Computed values

CsRbKScH₆ [F4̄3m] was studied in revTPSS (remark: doubtful: it includes the strain energy of another functional's geometry), where its mixing energy relative to Rb₂KScH₆ and Cs₂KScH₆ in the Fm3̄m structure equals 1.044 meV/atom.